First-principles data

interstitial F in the subsurface of Al-terminated NiAl(100), 1.5 F atoms/nm², most stable site up to 2.15 Å deep; RPBE on rescaled rev-vdW-DF2 geometries (remark: the same calculation in rev-vdW-DF2 missed its lab check on pure metals; the clean slab may be magnetic); ΔE_abs = E(host + F) + ½ E(H2, gas) − E(host) − E(HF, gas) 2.09 eV
subsurface O_i beneath Co/Si-terminated CoSi2(110), 1.2 O atoms/nm², most stable site up to 2.15 Å deep; r2SCAN+rVV10 on rescaled rev-vdW-DF2 geometries (remark: the same calculation in rev-vdW-DF2 missed its lab check on pure metals); E_abs (O reference: H2O(g) − H2(g), exothermic if < 0) 1.41 eV; energy with respect to surface-adsorbed O 2.72 eV
O occupying an interstitial site under the Si-terminated (10-11) surface of hex-MoSi2, 1.4 O atoms/nm², most stable site up to 2.15 Å deep; r2SCAN+rVV10 on rescaled rev-vdW-DF2 geometries (remark: the same calculation in rev-vdW-DF2 missed its lab check on pure metals; a host atom moved far off its site); E_abs (O reference: H2O(g) − H2(g), exothermic if < 0) 1.40 eV; energy with respect to surface-adsorbed O 2.54 eV
interstitial P in the subsurface of Sc-terminated ScSi(010), axes c < a < b, 1.7 P atoms/nm², most stable site 2.15 to 4.3 Å deep; RPBE on rescaled rev-vdW-DF2 geometries (remark: the same calculation in rev-vdW-DF2 missed its lab check on pure metals); phosphorus absorption energy (gas reference: PH3 minus 3/2 H2, negative for exothermic uptake) 1.37 eV; energy with respect to surface-adsorbed P 2.96 eV
subsurface F interstitial in Ni-terminated δ-Ni2Si(100), axes b < a < c, 1.9 F atoms/nm², most stable site up to 2.15 Å deep; RPBE on rescaled rev-vdW-DF2 geometries (remark: the same calculation in rev-vdW-DF2 missed its lab check on pure metals; the clean slab may be magnetic); ΔE_abs = E(host + F) + ½ E(H2, gas) − E(host) − E(HF, gas) 2.89 eV
subsurface interstitial B under the ferromagnetic Ni(111) surface, 2.1 B atoms/nm², most stable site up to 2.15 Å deep; RPBE on rescaled rev-vdW-DF2 geometries (remark: the same calculation in rev-vdW-DF2 missed its lab check on pure metals); boron absorption energy (gas reference: BH3 minus 3/2 H2, negative for exothermic uptake) -0.88 eV; energy with respect to surface-adsorbed B -0.63 eV